{"formula": "Pb7S3Se3Te", "sg": "P1", "xc": "HSE06", "lattice constant a [Å]": 4.338, "lattice constant b [Å]": 9.698, "lattice constant c [Å]": 10.62}
{"formula": "Au9Ti", "sg": "C2/m", "case": "In incorporated on the Au sublattice (site 2 of 5), 1 in 27", "xc": "r2SCAN", "lattice constant a [Å]": 9.126, "lattice constant b [Å]": 4.076, "lattice constant c [Å]": 9.366, "mean distance from the doped site to its 12 nearest neighbours [Å]": 2.933, "change in volume per atom [%]": 0.579}
{"formula": "ZnCd5S4Te2", "sg": "P3m1", "xc": "r2SCAN", "lattice constant a [Å]": 4.255, "lattice constant c [Å]": 21.00}
{"formula": "CoPS", "sg": "Pca2_1", "xc": "PBEsol", "lattice constant a [Å]": 5.339, "lattice constant b [Å]": 5.357, "lattice constant c [Å]": 5.329, "density [g/cm³]": 5.316, "mean distance to the nearest neighbour [Å]": 2.183, "shortest distance between two atoms [Å]": 2.167, "lab value": "CoPS (pyrite-type derivative): density = 5.08 g/cm³ (298 K, tetragonal, X-ray density)"}
{"formula": "Pd4YMg3", "sg": "P4/mmm", "case": "Zr incorporated on the Y sublattice, 1 in 4", "xc": "r2SCAN", "lattice constant a [Å]": 4.646, "lattice constant c [Å]": 6.337, "mean distance from the doped site to its 14 nearest neighbours [Å]": 2.980, "change in volume per atom [%]": -1.115}
{"formula": "Sn3ZrS6Se2", "sg": "P3m1", "case": "P incorporated on the S sublattice (site 4 of 6), 1 in 18", "xc": "r²SCAN+D3(BJ)", "lattice constant a [Å]": 3.716, "lattice constant c [Å]": 23.82, "mean distance from the doped site to its 3 nearest neighbours [Å]": 2.576, "change in volume per atom [%]": -0.224}
{"formula": "WBa2O5", "sg": "Pnma", "case": "Se incorporated on the O sublattice (site 3 of 4), 1 in 20", "xc": "r2SCAN", "lattice constant a [Å]": 7.464, "lattice constant b [Å]": 5.816, "lattice constant c [Å]": 12.25, "mean distance from the doped site to its nearest neighbour [Å]": 2.632, "change in volume per atom [%]": 8.307}
{"formula": "In2ZnGeN4", "sg": "I-42m", "case": "Ag incorporated on the Zn sublattice, 1 in 4", "xc": "r2SCAN", "lattice constant a [Å]": 4.846, "lattice constant c [Å]": 9.264, "mean distance from the doped site to its 4 nearest neighbours [Å]": 2.235, "change in volume per atom [%]": 1.611}